Computed values

formula	space group	case	method	remark	result
H3O⁺-assisted hydrolysis of SiF3–CH3 (a cluster mimicking low-k organosilica) at the Si–C bond in water	-	no further explicit waters, etchant at 1 mol/L, direct path with no adduct	LC-ωPBE-D3(BJ)/SMD//B3LYP-D4	this method missed its lab check; with so few waters the separated reactants lie too high, so the etchant seems too reactive	Gibbs energy of the reactant complex relative to the separated reactants (25 °C) 27.3 kJ/mol; Gibbs energy of the transition state relative to the separated reactants (Si-O forms, Si-C breaks and H transfer, 25 °C) 187.5 kJ/mol; Gibbs energy of the product complex relative to the separated reactants (25 °C) 50.1 kJ/mol
monoclinic hafnium(IV) oxide	P2_1/c	B in an interstitial position (B_i), spin state with total moment 1 μB for defect charge +2 and 0 μB for defect charge +1, metastable form of the defect at charge +2	DFT (r2SCAN)	one charge is never the lowest (negative U)	mass-weighted displacement ΔQ between the charge states (+2/+1) 2.82 amu^½ Å; largest displacement of an atom between the charge states (+2/+1) 0.18 Å
3C-SiC	F-43m	Cd on C's site	hybrid DFT (HSE06)	a lower state may be missing	transition level above valence band (+3/+2) 1.05 eV; transition level below conduction band (+3/+2) 1.17 eV; transition level above valence band (+2/+1) 1.31 eV; transition level below conduction band (+2/+1) 0.91 eV; transition level above valence band (+1/0) 2.08 eV; transition level below conduction band (+1/0) 0.15 eV
clean Mo(110)	-	surface Mo atom (bonded to 10 Mo, and to S of the adsorbate; level with the adsorbate-free surface's top heavy atom; one of 3 alike) beside reacted H2S (split into S (on Mo) and 2 × H (on Mo)), adsorbed at a surface density of 0.89 × 10¹⁴ per cm²	r2SCAN+rVV10	other products may be lower	shortest bond length Mo-Mo 2.66 Å; longest bond length Mo-Mo 3.30 Å; bond length Mo-S (to the adsorbate) 2.39 Å
amorphous multicomponent oxide with In, Ga and Zn cations in a mole ratio of 5:1:3	-	O atom (bonded to 2 In and 2 Zn; 3.61 Å from the defect) at interstitial H (charge +1; as a hydroxyl; nearest metals Zn at 2.6 Å, In at 2.8 Å, Zn at 2.8 Å, In at 2.9 Å and Ga at 3.0 Å)	DFT (r2SCAN)	not checked against measurements; a learned potential made the glass; includes a lasting rearrangement of the glass; without the cell's charged background, about 0.2 eV higher per unit of positive charge; with the core hole its sign may differ	initial-state O 1s binding-energy shift (relative to its element's mean in the defect-free film) 0.45 eV; initial-state O 1s binding-energy shift (relative to the same atom without the defect) 0.10 eV
pristine α-Al2O3(0001)	-	surface Al atom (bonded to 3 O, and to I of the adsorbate; 0.4 Å above the adsorbate-free surface's top heavy atom; one of 3 alike) beside reacted HfI4 (split into HfI3 (on Al and O) and I (on Al)), adsorbed at a surface density of 0.73 × 10¹⁴ per cm²	r2SCAN on r2SCAN+rVV10 geometries	other products may be lower	Bader charge of Al (ground state) 2.44 e; Bader charge of Al (with the core hole, counting its charge) 2.69 e
clean W(110)	-	reaction Ta(NMe2)5 → Ta(NMe2)4* + NMe2* (Ta(NMe2)5 = pentakis(dimethylamido)tantalum) at a full inhibitor layer of bis(dimethylamino)dimethylsilane (bound by SiMe2(NMe2)2 → SiC4H12N* + C2H6N*; 1.3 per nm²), less one molecule per cell,, A = 1.48 nm², P = 10 Pa	transition-state theory on optB88-vdW//r2SCAN+rVV10	not checked against measurements; its electronic state is in doubt; with estimated vibrations	log10 of the net rate per site in s⁻¹, ignoring competing reactions (150 °C) -5.3; log10 of the net rate per site in s⁻¹, ignoring competing reactions (250 °C) -5.4; log10 of the net rate per site in s⁻¹, ignoring competing reactions (350 °C) -5.6
gas-phase LuH3 fragmenting into LuH2 and atomic hydrogen	-	-	PBE0-D3(BJ)//ωB97X-D3(BJ)	not checked against measurements	bond dissociation energy at 0 K 2.89 eV
molybdenum monophosphide	P-6m2	free-standing 1.2 nm diameter [10-10] nanowire, Mo22P22 per period, 44 atoms in total	PBEsol on rescaled r2SCAN geometries	this method missed its lab check on elements' work functions	work function 4.41 eV
gaseous Zn(O2CH)	-	name: (formato)zinc	r2SCAN-D4//ωB97X-D3(BJ)	not checked against measurements	vertical ionization energy 8.61 eV; adiabatic ionization energy 8.44 eV; vertical electron affinity 1.41 eV; adiabatic electron affinity (the anion is rearranged) 1.84 eV; anion vertical detachment energy (the anion is rearranged) 2.51 eV
homogeneous gas-phase protolytic reaction between TiF4 and HCl producing TiClF3 and HF	-	-	CCSD(T)//ωB97X-D3(BJ)	the same calculation in ωB97M-V missed its lab check on transition metals' reaction enthalpies	reaction enthalpy at 298 K 23.6 kJ/mol
pair of neutral Tc and Ag atoms in vacuum	-	for the lowest-energy unrestricted determinant found	scalar-relativistic r2SCAN	-	expectation value of S² (1.4 Å apart) 2.03; expectation value of S² (1.5 Å apart) 6.01; expectation value of S² (1.6 Å apart) 6.01; expectation value of S² (1.8 Å apart) 6.03; expectation value of S² (2 Å apart) 6.10; expectation value of S² (2.2 Å apart) 6.11
α-quartz silicon(IV) oxide	P3_221	Ir in an interstitial position (Ir_i), net spin moment: 1 μB for charge 0, 0 μB for charge -1	HISS	this method missed its lab check	transition level above valence band (0/-1) 6.23 eV; transition level below conduction band (0/-1) 2.74 eV
gas-phase dissociative ionization e⁻ + Nb(NtBu)(OH)2 → Nb(OH)2⁺ + NtBu + 2 e⁻	-	-	r2SCAN-D4//ωB97X-D3(BJ)	not checked against measurements	thermochemical threshold energy at 0 K 12.41 eV
gas-phase dissociation Mo(NtBu)2Me⁻ → Mo(NtBu)Me⁻ + NtBu	-	-	ωB97M-V//ωB97X-D3(BJ)	not checked against measurements; a ground state's spin is unsure	dissociation energy at 0 K 4.97 eV
InGaZnO4 in the amorphous phase	-	Zn atom (bonded to 5 O; 3.87 Å from the defect) at an O vacancy (charge +2; the missing O was bonded to 2 In, 1 Ga and 1 Zn; nearest metals Zn at 2.5 Å, In at 2.5 Å, Ga at 2.7 Å, In at 2.8 Å and Zn at 3.1 Å)	DFT (r2SCAN)	such values missed their lab check; a learned potential made the glass	quadrupole coupling C_Q of ⁶⁷Zn 38.8 MHz; field-gradient asymmetry η 0.70
a-Si3N4 surface bearing 4.3 NH2 groups and 4.3 NH groups per nm²	-	inhibitor layer of pivalic acid (bound by tBuCOOH + NH2* → C5H9O2* + NH3), surface cell area 1.16 nm²	r2SCAN+rVV10	this method missed its lab check on layers' densities and losses; one patch of a glass that a learned potential made; the slab has a lower form	reaction energy per added molecule (from 0 to 0.9 per nm²) -0.86 eV; reaction energy per added molecule (from 0.9 to 1.7 per nm²) -0.75 eV; reaction energy per added molecule (from 1.7 to 2.6 per nm²) -0.62 eV; reaction energy per added molecule (from 2.6 to 3.4 per nm²) -0.31 eV; reaction energy per added molecule (from 3.4 to 4.3 per nm²) 2.37 eV
gas-phase oxidative addition of SiH2Cl2 to Co(CO)3 to form CoH(SiHCl2)(CO)3	-	-	ωB97X-D3(BJ)	the bond is only partly broken in the product	Hirshfeld charge on the Co in the product -0.05 e
sphalerite-type GaN with Zn and Ti occupying 4.17% and 4.17% of the cation sublattice, respectively	-	no applied stress, one SQS realization with cell contents Ga44Zn2Ti2N48	DFT (r2SCAN)	not checked against measurements	lattice constant a 4.508 Å
Al2SiO5-on-GaN heterostructure with (0001) substrate orientation	-	mean line of the regular Ga atoms inside the GaN in a stack	PBEsol ΔSCF on HSE06 geometries	one small model of the interface	difference of the Ga 2p binding energy from that of gaseous GaCl3 (the solid's counted from the valence band maximum of GaN, and the gas's from the vacuum level) -10.21 eV
a-Ta2O5 (4.7 OH/nm²)	-	reaction O-H* + HfCl4 → O-HfCl3* + HCl at a full inhibitor layer of (dimethylamino)trimethylsilane (bound by SiMe3(NMe2) + H* → SiC3H9* + C2H7N; 3.9 per nm²), A = 1.27 nm², P = 10 Pa	transition-state theory on HSE06-D3(BJ)//r2SCAN+rVV10	not checked against measurements; a higher saddle may lie on the way; an unconfirmed saddle; one patch of a glass that a learned potential made; the slab has a lower form; with estimated vibrations	log10 of the net rate per site in s⁻¹, ignoring competing reactions (150 °C) -29.1; log10 of the net rate per site in s⁻¹, ignoring competing reactions (250 °C) -23.6; log10 of the net rate per site in s⁻¹, ignoring competing reactions (350 °C) -19.9
dysprosium-doped ZrO2 in the polar Pca2_1 phase, Dy on 18.8% of cation sites with compensating V_O on 4.69% of O sites	-	no applied stress, one SQS realization with cell contents Zr26Dy6O61	DFT (r2SCAN)	the polar phase is strongly distorted; a more distorted form of the stress-free polar phase is lower	mean static permittivity (at fixed strain) 28.6; static permittivity along the long axis a (at fixed strain) 23.3; static permittivity along b (at fixed strain) 27.3; static permittivity along the polar axis c (at fixed strain) 35.1
gallium monoarsenide	F-43m	coherent twin boundary on (111), rotational twin, εzz = +3% (z normal to the twin plane), with the work term at that fixed stress included	LDA on r2SCAN geometries	-	step in an electron's potential energy across the fault (going towards the cation face) -0.005 eV
the aqueous oxidation of the Ge-H bond of Ge(GeH3)2F-H (a cluster model of germanium) by peracetic acid	-	3 further explicit waters, etchant at 1 mol/L, multistep oxidation	ωB97M-V/C-PCM//B3LYP-D4	this method missed its lab check	Gibbs energy of the reactant complex relative to the separated reactants (25 °C) 38.9 kJ/mol; Gibbs energy of the intermediate relative to the separated reactants (adduct, 25 °C) 26.8 kJ/mol; Gibbs energy of the product complex relative to the separated reactants (25 °C) -352.6 kJ/mol
beta-Ga2O3	C2/m	Sb on Ga's site, octahedral Ga site, charge +2, no free-carrier scattering, averaged over directions	HSE06 (partly with r2SCAN force constants) + T-matrix and Boltzmann transport	the same calculation in r2SCAN missed its lab check on dopants that give free carriers; the defect's scattering is probably a little low	threshold defect concentration (lowering the lattice thermal conductivity at 300 K by 10%) 1.3e+20 cm⁻³
wurtzite AlN with Gd on 8.33% of the cation sites	-	(0001) film at -1% biaxial strain, one quasi-random Al44Gd4N48 cell, single domain	DFT (LDA)	not checked against measurements	piezoelectric constant e33 1.56 C/m²; piezoelectric constant e31 -0.74 C/m²; piezoelectric constant e15 -0.46 C/m²; piezoelectric constant e31,f of a clamped film -1.29 C/m²
Co(0001) bearing an EtCp adlayer	-	supercell area of 1.33 nm²	rev-vdW-DF2	-	work function (3.0 per nm²) 3.44 eV; mean Bader charge per adsorbate (3.0 per nm²) -0.62 e; work function (3.8 per nm²) 3.76 eV; mean Bader charge per adsorbate (3.8 per nm²) -0.52 e
La2Si2O7 glass	-	reaction La-O + H2O → La-OH + H-O of one molecule with one La-O bond, one scissile bond of 2.75 Å picked for a low-energy TS, attacked La centre bearing 8 O, departing O bearing 1 Si and 2 La at 92° and 98° to the scissile bond	r2SCAN+rVV10	a learned potential made the glass; other bonds change too; rough, as the saddle's unstable mode wasn't resolved; the attacked bond doesn't fully break; the product is barely a minimum	zero-point correction to the transition-state energy (relative to the free gas and the empty glass) 0.02 eV
gas-phase dissociation Zr(OMe)3(SMe) → Zr(OMe)3 + SMe	-	-	PBE0-D3(BJ)//ωB97X-D3(BJ)	not checked against measurements	bond dissociation energy at 0 K 3.57 eV
InMe3 adsorbed on Si0.5Ge0.5(100), with OH on each dimer's Si and H on its Ge, on alternate sides of the row	-	coverage 0.82 per nm², reacted: split into InC2H6 (on Ge and O) and CH3 (on Si), 1 In-C bond opened	HSE06-D3//r2SCAN+rVV10	not checked against measurements; one random arrangement of the alloy; other products may be lower	reactive adsorption energy from the gas (negative if exothermic) -1.47 eV
isolated iridium adatom on the (100) surface of copper subjected to 3% tensile biaxial strain	-	-	transition-state theory on PBEsol with r2SCAN+rVV10's prefactor	not checked against measurements; the prefactor is assumed, and may be tenfold off	rate per path of exchange with a surface atom (25 °C) 2e+06 s⁻¹; rate per path of exchange with a surface atom (100 °C) 3.5e+07 s⁻¹; rate per path of exchange with a surface atom (250 °C) 9.1e+08 s⁻¹; rate per path of exchange with a surface atom (400 °C) 5.6e+09 s⁻¹
V_O containing one H in amorphous In_1Ga_1Zn_4O_x	-	mean value over the sites	HSE06 + transition-state theory with r2SCAN prefactors	a learned potential made the glass; not checked against measurements; in r2SCAN it would probably ionise first at some sites	log10 of the lowest-barrier hop's rate per second (charge +1, H moves among the metals, at 100 °C) -11.4; log10 of the lowest-barrier hop's rate per second (charge +1, H moves among the metals, at 250 °C) -4.4; log10 of the lowest-barrier hop's rate per second (charge +1, H moves among the metals, at 400 °C) -0.4